Calculated properties

| formula | symmetry | system | functional | remark | electronic DOS in a window of about ±0.4 eV centered on the Fermi energy [states/eV per atom] |
|---|---|---|---|---|---|
| RbCd<sub>4</sub>As<sub>3</sub> | R-3m, #166 | Si<sub>As</sub> (8-fold site), substituted fraction x = 1/12 | r2SCAN | doubtful | 0.137 |